r2SCAN+D3(BJ)-ATM gives the rubidium aluminum bromide RbAlBr6 (#1) (remark: doubtful: it includes the strain energy of another functional's geometry) a ΔHf of -1.38 eV per atom. r2SCAN+D3(BJ) predicts that TaS2H (R3m) has a ΔHf of -1.07 eV per atom. SCAN gives the platinum silicide Pt3Si (#221) a ΔHf of -0.40 eV per atom. Measurements on Pt3Si (phase not stated) find a formation enthalpy of -211 kJ/mol (298 K). WC gives the Mn-Al-Pb compound MnAlPb (#107) a ΔHf of 0.29 eV per atom. GGA-PBEsol predicts that the indium silver selenide InAgSe2 (#10) has a ΔHf of -0.31 eV per atom. Measurements on InAgSe2 (I-42d) find a formation enthalpy of -241.8 kJ/mol. HSE gives Hf2CSe (#160) a ΔHf of -1.29 eV per atom. DFT-LDA predicts that the bismuth indium sulfide BiInS3 (#11) (remark: doubtful: it includes the strain energy of another functional's geometry) has a ΔHf of -0.55 eV per atom. SG4 predicts that the Zr-V-Ag compound ZrVAg (#129) has a ΔHf of -0.02 eV per atom. DFT-LDA predicts that ordered In0.2Al0.8P (#82) has a ΔHf of -0.53 eV per atom. MACE-MPA-0 (machine-learned potential) gives ordered SrLiSi0.5Ge0.5 (#99) a ΔHf of -0.34 eV per atom. DFT-LDA gives the Sc-Zn compound ScZn5 (#216) a ΔHf of -0.13 eV per atom. PET-OMAD-S (machine-learned potential) gives BaCaSn2Te4 (P2/m) a ΔHf of -0.93 eV per atom.